Within DFT (r2SCAN), Rb$_2$PbSn$_2$Se$_4$ (space group C2/m, No. 12) (remark: doubtful) is found to have a CBM effective mass of 0.31 m_e.
ScSiSe3 (space group R-3) was studied in r2SCAN+D3(BJ), where its CBM effective mass equals 0.90 m_e.
ordered K$_{0.5}$Rb$_{1.5}$TeBr$_4$I$_2$ (space group Pm) was studied in DFT (PBEsol), where its CBM effective mass equals 0.43 m_e.
Ac4CuAg3O4SeS3 (space group Cm) was studied in DFT (PBEsol), where its CBM effective mass equals 0.23 m_e.
Within DFT (r2SCAN), Y5ScN6 (space group C2/m) (remark: doubtful) is found to have a CBM effective mass of 0.22 m_e.
Mg$_3$SeS$_2$ (space group Pm, No. 6) was studied in hybrid DFT (HSE06), where its CBM effective mass equals 0.25 m_e.
SrHN (space group I4mm) was studied in r2SCAN+SOC, where its CBM effective mass equals 0.32 m_e.
CaMoO$_4$ (space group P4/nbm, No. 125) was studied in WC, where its CBM effective mass equals 1.75 m_e.